DFT results

crystal & space group & system & method & work function [eV] \\
\hline
(10-13) CoAl₃ surface & P6₃/mmc & non-spin-polarized & r2SCAN & 4.40 \\
(221) TbPbSn₂ surface & P4/mmm & - & r2SCAN+rVV10 & 3.86 \\
(210) CoGe₂ surface & Cmce & non-spin-polarized & r2SCAN & 4.75 \\
(110) PdCu₆Zn surface & Fm-3m & - & r2SCAN & 4.56 \\